{"compound": "AlGa2P3", "space_group": "P3m1", "system": "sulfur replacing phosphorus (site 3 of 6), 5.56% S doping", "method": "r2SCAN", "remark": "doubtful", "net μ_spin per cell [μB]": 0.000, "max. atomic spin moment ms [μB]": 0.000}